Q: What does HSE06 hybrid DFT give for ordered Sn0.5Ge0.5O2 (#164)?
A: The calculated electronic band gap is 3.7 eV.

Task: estimate the rev-vdW-DF2 result for GeO (#129) (at 1.5 GPa).
Answer: calculated electronic band gap 0.9 eV